DFT results

HgMg3Se4 (P-43m) | DD-RSH-CAM with spin-orbit coupling | calculated smallest vertical gap relative to the band gap Eg, both from DD-RSH-CAM 0.00 eV
In4SeS3 (Cc) | DD-RSH-CAM with spin-orbit coupling | calculated smallest vertical gap relative to the band gap Eg, both from DD-RSH-CAM 0.12 eV
calcium-ferrite-type CaGa2O4 (Pnma) | DD-RSH-CAM with spin-orbit coupling | calculated smallest vertical gap relative to the band gap Eg, both from DD-RSH-CAM 0.08 eV
PbCa2S3 (Cmcm) | DD-RSH-CAM with spin-orbit coupling | calculated smallest vertical gap relative to the band gap Eg, both from DD-RSH-CAM 0.00 eV
ternary skutterudite Ge3Ir2Se3 (R-3) | DD-RSH-CAM with spin-orbit coupling | calculated smallest vertical gap relative to the band gap Eg, both from DD-RSH-CAM 0.07 eV
Li3Mg2ZnAs3 (Imm2) | DD-RSH-CAM with spin-orbit coupling | calculated smallest vertical gap relative to the band gap Eg, both from DD-RSH-CAM 0.34 eV
V5K3O14 (P31m) | DD-RSH-CAM | calculated smallest vertical gap relative to the band gap Eg, both from DD-RSH-CAM 0.15 eV
PbSn2S5 (Pnma) | DD-RSH-CAM with spin-orbit coupling | calculated smallest vertical gap relative to the band gap Eg, both from DD-RSH-CAM 0.31 eV